First-principles data

the aqueous ligand exchange [CeF₂(H₂O)₆]²⁺ + F⁻ → [CeF₃(H₂O)₅]⁺ + H₂O was studied in LC-ωPBE-D3(BJ)/SMD//B3LYP-D4 with no outer waters (remark: the same calculation in ωB97M-V/SMD missed its lab check; the method's mean absolute error on like measurements is 8.8 log units), where its log10 of the binding constant at 25 °C equals 21.1. Within PBE0-D3(BJ)/SMD//B3LYP-D4 with no outer waters, the formation of [Pd(NH₂OH)₂(H₂O)₂]²⁺ from [Pd(NH₂OH)(H₂O)₃]²⁺ and NH₂OH in aqueous solution with release of H₂O (ligand, in any protonation state: hydroxylamine) (remark: the same calculation in ωB97M-V/SMD missed its lab check; the method's mean absolute error on like measurements is 8.8 log units) is found to have a log10 of the binding constant at 25 °C of 10.6. Within r2SCAN-D4/SMD//B3LYP-D4 with 12 explicit outer waters, the aqueous equilibrium [Co(H2O)6]²⁺ + S2O3²⁻ ⇌ [Co(S2O3)(H2O)5] + H2O (ligand, in any protonation state: thiosulfate) (remark: the same calculation in ωB97M-V/SMD missed its lab check; the method's mean absolute error on like measurements is 1.9 log units) is found to have a log10 of the binding constant at 25 °C of 7.9. Within ωB97M-V/SMD//B3LYP-D4 with 12 explicit outer waters, [Ru(H₂O)₆]³⁺(aq) + C₃H₄N₂(aq) ⇌ [Ru(C₃H₄N₂)(H₂O)₅]³⁺(aq) + H₂O (ligand, in any protonation state: pyrazole) (remark: this method missed its lab check; the method's mean absolute error on like measurements is 1.8 log units) is found to have a log10 of the binding constant at 25 °C of 7.5 and a standard Gibbs energy of reaction at 25 °C of -42.6 kJ/mol. [In(H₂O)₆]³⁺(aq) + SO₄²⁻(aq) ⇌ [In(SO₄)(H₂O)₅]⁺(aq) + H₂O (ligand, in any protonation state: sulfate) was studied in DLPNO-CCSD(T)/CBS//B3LYP-D4 plus ωB97M-V/SMD solvation with no outer waters (remark: the same calculation in ωB97M-V/SMD missed its lab check; the method's mean absolute error on like measurements is 9.5 log units), where its log10 of the binding constant at 25 °C equals 17.2. the formation of the neutral complex [Sr(C₂O₄)(H₂O)₆] from [Sr(H₂O)₉]²⁺ and C₂O₄²⁻ with release of 3 H₂O in aqueous solution (ligand, in any protonation state: oxalate) was studied in r2SCAN-D4/SMD//B3LYP-D4 with no outer waters (remark: the same calculation in ωB97M-V/SMD missed its lab check; the method's mean absolute error on like measurements is 8.8 log units), where its log10 of the binding constant at 25 °C equals 7.1. the formation of [Mn(C₃H₄N₂)(H₂O)₅]²⁺ from [Mn(H₂O)₆]²⁺ and C₃H₄N₂ in aqueous solution with release of H₂O (ligand, in any protonation state: imidazole) was studied in r2SCAN-D4/SMD//B3LYP-D4 with 12 explicit outer waters (remark: the same calculation in ωB97M-V/SMD missed its lab check; the method's mean absolute error on like measurements is 1.9 log units), where its log10 of the binding constant at 25 °C equals 2.0. the aqueous equilibrium [Ag(CN)2]⁻ + CN⁻ ⇌ [Ag(CN)3]²⁻ (ligand, in any protonation state: cyanide) was studied in ωB97M-V/SMD//B3LYP-D4 with 12 explicit outer waters (remark: this method missed its lab check; the method's mean absolute error on like measurements is 1.8 log units), where its log10 of the binding constant at 25 °C equals 3.9 and its standard Gibbs energy of reaction at 25 °C equals -22.0 kJ/mol.